First-principles data

Pca2₁ HfO2 with 12.5% La on cation sites and 6.25% F on anion sites, stress-free, one quasi-random Hf28La4O60F4 cell by GGA-PBEsol (remark: not checked against measurements) => B_VRH 199 GPa, shear modulus (Voigt–Reuss–Hill average) 93 GPa